r2SCAN predicts that tetragonal Sr2TiO3F2 [P4/nmm] has a root mean square atomic displacement (F, ∥ c, 298 K) of 0.107 Å and a root-mean-square displacement of fluorine perpendicular to the c axis at 298 K of 0.119 Å.

r2SCAN predicts that tetragonal Pt5ZnP [P4/mmm] has a root mean square atomic displacement (Pt, ∥ c, 298 K) of 0.073 Å, a root-mean-square displacement of platinum perpendicular to the c axis at 298 K of 0.074 Å, a root mean square atomic displacement (Zn, ∥ c, 298 K) of 0.093 Å, a root-mean-square displacement of zinc perpendicular to the c axis at 298 K of 0.093 Å, a root mean square atomic displacement (P, ∥ c, 298 K) of 0.070 Å and a root-mean-square displacement of phosphorus perpendicular to the c axis at 298 K of 0.070 Å.